According to r2SCAN+rVV10, CuHTe (space group P-1, No. 2) has a Re εr at 633 nm wavelength of -0.49 and an optical dielectric constant (imaginary part, 633 nm) of 1.5.
At the r2SCAN shifted to the HSE06 gap level, LaAlGeO5 (space group C2/c, No. 15) shows an index of refraction at 589 nm along a principal axis tilted 21° from a of 1.85, a n(589 nm) at 42° from c of 1.90 and a b-axis refractive index at 589 nm of 1.93.